We ran MACE-MPA-0 (machine-learned potential) on orthorhombic Ga$_{2}$BAs$_{3}$ in Cmc2$_{1}$ and found that its ΔE$_{mix}$ vs. P63mc BAs and P63mc GaAs is 144.8 meV atom⁻¹.